Computed values

crystal; system; functional; remark; ground-state q_Bader(N) [e]; Q_Bader of N (final state, incl. core-hole charge) [e]
β-Si₃N₄ (0001) with surface densities of 6.0 nm⁻² for NH₂ and 6.0 nm⁻² for NH; "surface N atom (bonded to H and Si, and to Si of the adsorbate; donating an H bond to N; level with the adsorbate-free surface's top heavy atom) beside the adsorbed product of the step N-SiH3* + H → N-SiH2* + H2 (earlier: SiH3(NiPr2) binds at N-H and loses NiPr2 as HNiPr2), 0.67 nm⁻² coverage"; r2SCAN on r2SCAN+rVV10 geometries; the product may have lower forms; -2.00; -1.61